DFT results

Crystal  Space group  System  Method  Remark  Result
hexagonal Ta3V2N5  P-6m2  C replacing N (site 1 of 3), 1 in 20  r2SCAN  -  electronic DOS in a window of about ±0.4 eV centered on the Fermi energy 0.234 states/eV per atom
monoclinic CdZn6S7  C2  Sb replacing Zn (site 3 of 3), 1 in 12  r2SCAN  -  a-axis length 12.22 Å; cell length b 5.534 Å; unit cell dimension c 8.784 Å; volume change per atom 3.325 %
hexagonal MgPtSn  P-62m  Ni replacing Pt (next to 3 Mg and 6 Sn), 1 in 9  PET-OMat-S (machine-learned potential)  -  substitution energy 0.83 eV
tetragonal La2Rh2Au  P4/mbm  neutral La antisite on the Au site, 30-atom cell, from the pure elements  PET-OMAD-S (machine-learned potential)  -  formation energy -0.20 eV
Ni7Al  Fm-3m  Zn substituting for Al, 1 in 4  r2SCAN+rVV10  -  electronic DOS in a window of about ±0.4 eV centered on the Fermi energy 0.973 states/eV per atom; spin polarization around the Fermi energy -61.44 %; cell spin magnetic moment 15.65 Bohr magnetons; max. atomic spin moment ms 0.802 Bohr magnetons
hexagonal TiPo  P6_3/mmc  (10-10) facet, 9.7 Å film  rev-vdW-DF2  -  WF 4.08 eV
Ru3PtGeSi3  -  (110) film, about 11 Å thick, with Pb for the outermost Si  EV93  -  calculated electronic band gap 0.00 eV
TiMo4S8Se2  -  neutral missing S atom (site 2 of 8) in a sheet, 30-atom cell, from the pure elements  r2SCAN  -  formation energy 2.81 eV
monoclinic Sb4O5Cl2  P2_1/c  Te replacing Cl, 1 in 8  HSE06  -  substitution energy 2.78 eV
TaSSe  -  Cl replacing S in a sheet, 1 in 12  MACE-MPA-0 (machine-learned potential)  -  substitution energy -0.36 eV
double perovskite Sr2FeReO6  I4/m  (100) facet, 11.0 Å film  PBEsol  doubtful  electronic DOS in a window of about ±0.2 eV centered on the Fermi energy 0.278 states/eV per atom; spin polarization around the Fermi energy -96.92 %; max. atomic spin moment ms 3.264 Bohr magnetons
orthorhombic CuAg3V4O12  Immm  -  r2SCAN  -  mass density 6.434 g/cc; average nearest-neighbour interatomic distance 1.970 Å; a-axis length 7.366 Å; cell length b 7.366 Å; unit cell dimension c 7.448 Å; mean nearest-neighbour (NN) distance of copper for a coordination number of 4 2.011 Å
SnAt2  P63mc  -  r2SCAN+rVV10  -  a-axis length 4.532 Å; unit cell dimension c 14.45 Å; mass density 6.959 g/cc; average nearest-neighbour interatomic distance 3.263 Å; average interlayer spacing 7.226 Å
orthorhombic CoPt3Ni2  Cmmm  (010) facet, 5.7 Å film  r2SCAN  -  WF 5.18 eV
Sn3BiTe4  R-3m  neutral Sn interstitial, 32-atom cell  PBEsol  -  electronic DOS in a window of about ±0.4 eV centered on the Fermi energy 0.417 states/eV per atom
tetragonal Sr8AuP5  I-4  O replacing P (site 2 of 2), 1 in 10  MACE-MPA-0 (machine-learned potential)  -  substitution energy -2.24 eV